Computed values

At the optB88-vdW//rev-vdW-DF2 level, CH3CN* on NiSi(010) (Ni/Si termination, cell with b < a < c) (remark: the same calculation in rev-vdW-DF2 missed its lab check on binding energies) shows a harmonic free energy of adsorption at 10 Pa (200 °C) of -0.47 eV, a harmonic free energy of adsorption at 10 Pa (300 °C) of -0.21 eV and a harmonic free energy of adsorption at 10 Pa (400 °C) of 0.04 eV.
At the rev-vdW-DF2 level, Mo(PhEt)2 adsorbed on Mo(321) (PhEt: ethylbenzene) (remark: this method missed its lab check on binding energies) shows a harmonic free energy of adsorption at 10 Pa (200 °C) of -4.49 eV, a harmonic free energy of adsorption at 10 Pa (300 °C) of -4.21 eV and a harmonic free energy of adsorption at 10 Pa (400 °C) of -3.93 eV.
According to rev-vdW-DF2, Ru(0001)-adsorbed Si(CH3)3(N(C(CH3)(NCH3))(CH3)) (remark: this method missed its lab check on binding energies) has a harmonic free energy of adsorption at 10 Pa (200 °C) of -0.38 eV, a harmonic free energy of adsorption at 10 Pa (300 °C) of -0.02 eV and a harmonic free energy of adsorption at 10 Pa (400 °C) of 0.33 eV.
At the rev-vdW-DF2 level, WCl5 on W(110) (remark: this method missed its lab check on binding energies; some starts fell apart, so it may be short-lived) shows a harmonic free energy of adsorption at 10 Pa (200 °C) of -4.25 eV, a harmonic free energy of adsorption at 10 Pa (300 °C) of -3.96 eV and a harmonic free energy of adsorption at 10 Pa (400 °C) of -3.68 eV.
At the optB88-vdW//rev-vdW-DF2 level, Al(N,N'-diisopropylacetamidinato)Cl2 on Al/Co-terminated CoAl(110) (iPr-amd: N,N'-diisopropylacetamidinate) (remark: the same calculation in rev-vdW-DF2 missed its lab check on binding energies; the program warned about an electronic state) shows a harmonic free energy of adsorption at 10 Pa (200 °C) of 0.00 eV, a harmonic free energy of adsorption at 10 Pa (300 °C) of 0.34 eV and a harmonic free energy of adsorption at 10 Pa (400 °C) of 0.67 eV.
According to rev-vdW-DF2, SiF3N(CH3)2 adsorbed on the Si-terminated (10-11) surface of hexagonal MoSi2 (remark: this method missed its lab check on binding energies) has a harmonic free energy of adsorption at 10 Pa (200 °C) of 0.78 eV, a harmonic free energy of adsorption at 10 Pa (300 °C) of 1.03 eV and a harmonic free energy of adsorption at 10 Pa (400 °C) of 1.28 eV.
At the rev-vdW-DF2 level, W(CO)6 adsorbate on the silicon-terminated (112) face of tetragonal-phase WSi2 (remark: this method missed its lab check on binding energies) shows a harmonic free energy of adsorption at 10 Pa (200 °C) of 0.68 eV, a harmonic free energy of adsorption at 10 Pa (300 °C) of 0.97 eV and a harmonic free energy of adsorption at 10 Pa (400 °C) of 1.26 eV.
At the optB88-vdW//rev-vdW-DF2 level, SiH2F2 adsorbed on the Si-terminated TaSi2(10-12) surface (remark: the same calculation in rev-vdW-DF2 missed its lab check on binding energies) shows a harmonic free energy of adsorption at 10 Pa (200 °C) of 0.59 eV, a harmonic free energy of adsorption at 10 Pa (300 °C) of 0.85 eV and a harmonic free energy of adsorption at 10 Pa (400 °C) of 1.11 eV.
According to optB88-vdW//rev-vdW-DF2, TiI4 adsorbed on the (131) surface of C54-phase TiSi2 with mixed Si/Ti termination (lattice parameters a < b < c) (remark: the same calculation in rev-vdW-DF2 missed its lab check on binding energies; some starts fell apart, so it may be short-lived) has a harmonic free energy of adsorption at 10 Pa (200 °C) of -2.52 eV, a harmonic free energy of adsorption at 10 Pa (300 °C) of -2.24 eV and a harmonic free energy of adsorption at 10 Pa (400 °C) of -1.96 eV.
At the optB88-vdW//rev-vdW-DF2 level, Al(CH3CH(CH2)CH3)2(CH2CHCH2) adsorbed on Al/Ir-terminated IrAl(110) (remark: the same calculation in rev-vdW-DF2 missed its lab check on binding energies; a pose with a barely broken bond is lower; some starts fell apart, so it may be short-lived) shows a harmonic free energy of adsorption at 10 Pa (200 °C) of -1.26 eV, a harmonic free energy of adsorption at 10 Pa (300 °C) of -0.92 eV and a harmonic free energy of adsorption at 10 Pa (400 °C) of -0.58 eV.
According to RPBE//rev-vdW-DF2, HMe-amd adsorbed on Ni-terminated δ-Ni2Si(100) (axes b < a < c) (HMe-amd: N,N'-dimethylacetamidine) (remark: the same calculation in rev-vdW-DF2 missed its lab check on binding energies) has a harmonic free energy of adsorption at 10 Pa (200 °C) of 0.76 eV, a harmonic free energy of adsorption at 10 Pa (300 °C) of 1.05 eV and a harmonic free energy of adsorption at 10 Pa (400 °C) of 1.34 eV.
At the r²SCAN+rVV10//rev-vdW-DF2 level, Al(C2H5)2Cp adsorbed on Al-terminated Al3Ti(110) (remark: the same calculation in rev-vdW-DF2 missed its lab check on binding energies) shows a harmonic free energy of adsorption at 10 Pa (200 °C) of 0.32 eV, a harmonic free energy of adsorption at 10 Pa (300 °C) of 0.61 eV and a harmonic free energy of adsorption at 10 Pa (400 °C) of 0.90 eV.
According to rev-vdW-DF2, CH3CHCH2 adsorbed on Al-terminated θ-CuAl2(001) (remark: this method missed its lab check on binding energies) has a harmonic free energy of adsorption at 10 Pa (200 °C) of 0.21 eV, a harmonic free energy of adsorption at 10 Pa (300 °C) of 0.48 eV and a harmonic free energy of adsorption at 10 Pa (400 °C) of 0.74 eV.
At the r²SCAN+rVV10//rev-vdW-DF2 level, CH3CH2OH on Rh(111) (remark: the same calculation in rev-vdW-DF2 missed its lab check on binding energies; the slab's lower magnetic state isn't used) shows a harmonic free energy of adsorption at 10 Pa (200 °C) of 0.26 eV, a harmonic free energy of adsorption at 10 Pa (300 °C) of 0.50 eV and a harmonic free energy of adsorption at 10 Pa (400 °C) of 0.74 eV.
According to RPBE//rev-vdW-DF2, C2H2 adsorbed on N-terminated ε-TaN(10-11) (remark: the same calculation in rev-vdW-DF2 missed its lab check on binding energies) has a harmonic free energy of adsorption at 10 Pa (200 °C) of -1.66 eV, a harmonic free energy of adsorption at 10 Pa (300 °C) of -1.40 eV and a harmonic free energy of adsorption at 10 Pa (400 °C) of -1.14 eV.
At the RPBE//rev-vdW-DF2 level, AlH2Cl(ads) on RhAl(110) with Al/Rh termination (remark: the same calculation in rev-vdW-DF2 missed its lab check on binding energies) shows a harmonic free energy of adsorption at 10 Pa (200 °C) of -1.41 eV, a harmonic free energy of adsorption at 10 Pa (300 °C) of -1.17 eV and a harmonic free energy of adsorption at 10 Pa (400 °C) of -0.94 eV.
At the rev-vdW-DF2 level, SiCl4 adsorbate on Ru/Si-terminated RuSi(110) in the CsCl structure (remark: this method missed its lab check on binding energies) shows a harmonic free energy of adsorption at 10 Pa (200 °C) of 0.75 eV, a harmonic free energy of adsorption at 10 Pa (300 °C) of 0.98 eV and a harmonic free energy of adsorption at 10 Pa (400 °C) of 1.21 eV.
According to optB88-vdW//rev-vdW-DF2, CH3OH adsorbed on Al/Ni-terminated NiAl(110) (remark: the same calculation in rev-vdW-DF2 missed its lab check on binding energies) has a harmonic free energy of adsorption at 10 Pa (200 °C) of 0.41 eV, a harmonic free energy of adsorption at 10 Pa (300 °C) of 0.64 eV and a harmonic free energy of adsorption at 10 Pa (400 °C) of 0.87 eV.
According to r²SCAN+rVV10//rev-vdW-DF2, CH3Cl on Ir(111) (remark: the same calculation in rev-vdW-DF2 missed its lab check on binding energies) has a harmonic free energy of adsorption at 10 Pa (200 °C) of 0.36 eV, a harmonic free energy of adsorption at 10 Pa (300 °C) of 0.58 eV and a harmonic free energy of adsorption at 10 Pa (400 °C) of 0.80 eV.
At the rev-vdW-DF2 level, SiI3N(CH3)2 adsorbed on the Si-terminated Mo3Si(110) surface (remark: this method missed its lab check on binding energies; an adsorbate has partly split) shows a harmonic free energy of adsorption at 10 Pa (200 °C) of -0.02 eV, a harmonic free energy of adsorption at 10 Pa (300 °C) of 0.29 eV and a harmonic free energy of adsorption at 10 Pa (400 °C) of 0.60 eV.
According to r²SCAN+rVV10//rev-vdW-DF2, HN(CH3)2 adsorbed on the Si-terminated CoSi2(111) surface (remark: the same calculation in rev-vdW-DF2 missed its lab check on binding energies) has a harmonic free energy of adsorption at 10 Pa (200 °C) of -0.13 eV, a harmonic free energy of adsorption at 10 Pa (300 °C) of 0.13 eV and a harmonic free energy of adsorption at 10 Pa (400 °C) of 0.38 eV.
At the r²SCAN+rVV10//rev-vdW-DF2 level, SiH3Cl adsorbed on Si-terminated IrSi(011) (axes b < a < c) (remark: the same calculation in rev-vdW-DF2 missed its lab check on binding energies; some starts fell apart, so it may be short-lived) shows a harmonic free energy of adsorption at 10 Pa (200 °C) of 0.62 eV, a harmonic free energy of adsorption at 10 Pa (300 °C) of 0.83 eV and a harmonic free energy of adsorption at 10 Pa (400 °C) of 1.04 eV.
According to optB88-vdW//rev-vdW-DF2, CH3OH adsorbed on the Si-terminated NiSi2(111) surface (remark: the same calculation in rev-vdW-DF2 missed its lab check on binding energies) has a harmonic free energy of adsorption at 10 Pa (200 °C) of 0.69 eV, a harmonic free energy of adsorption at 10 Pa (300 °C) of 0.92 eV and a harmonic free energy of adsorption at 10 Pa (400 °C) of 1.15 eV.
At the r²SCAN+rVV10//rev-vdW-DF2 level, SiHCl3 adsorbed on Si-terminated TiSi(210) (axes b < c < a) (remark: the same calculation in rev-vdW-DF2 missed its lab check on binding energies; some starts fell apart, so it may be short-lived) shows a harmonic free energy of adsorption at 10 Pa (200 °C) of -0.14 eV, a harmonic free energy of adsorption at 10 Pa (300 °C) of 0.12 eV and a harmonic free energy of adsorption at 10 Pa (400 °C) of 0.37 eV.
According to r²SCAN+rVV10//rev-vdW-DF2, AlF2I adsorbed on Al-terminated Al3Ta(110) (remark: the same calculation in rev-vdW-DF2 missed its lab check on binding energies) has a harmonic free energy of adsorption at 10 Pa (200 °C) of -1.41 eV, a harmonic free energy of adsorption at 10 Pa (300 °C) of -1.13 eV and a harmonic free energy of adsorption at 10 Pa (400 °C) of -0.86 eV.
According to optB88-vdW//rev-vdW-DF2, HI on Cu(111) (remark: the same calculation in rev-vdW-DF2 missed its lab check on binding energies) has a harmonic free energy of adsorption at 10 Pa (200 °C) of 0.63 eV, a harmonic free energy of adsorption at 10 Pa (300 °C) of 0.83 eV and a harmonic free energy of adsorption at 10 Pa (400 °C) of 1.02 eV.
At the RPBE//rev-vdW-DF2 level, NH3 adsorbed on Ni(111) (remark: the same calculation in rev-vdW-DF2 missed its lab check on binding energies) shows a harmonic free energy of adsorption at 10 Pa (200 °C) of 0.64 eV, a harmonic free energy of adsorption at 10 Pa (300 °C) of 0.86 eV and a harmonic free energy of adsorption at 10 Pa (400 °C) of 1.07 eV.
At the r²SCAN+rVV10//rev-vdW-DF2 level, SiI3CH2CHCH2 adsorbed on Si-terminated PtSi(011) (axes b < a < c) (remark: the same calculation in rev-vdW-DF2 missed its lab check on binding energies) shows a harmonic free energy of adsorption at 10 Pa (200 °C) of -0.77 eV, a harmonic free energy of adsorption at 10 Pa (300 °C) of -0.44 eV and a harmonic free energy of adsorption at 10 Pa (400 °C) of -0.11 eV.
At the r²SCAN+rVV10//rev-vdW-DF2 level, AlH2(N(CH3)2)/RuAl(100) (Al-terminated) (remark: the same calculation in rev-vdW-DF2 missed its lab check on binding energies) shows a harmonic free energy of adsorption at 10 Pa (200 °C) of -1.53 eV, a harmonic free energy of adsorption at 10 Pa (300 °C) of -1.25 eV and a harmonic free energy of adsorption at 10 Pa (400 °C) of -0.96 eV.